Simulation summary

Within PET-OMat-S (machine-learned potential), Ni2Nb3Si3Ge (space group Cm) is found to have an enthalpy of formation of -0.5 eV atom⁻¹.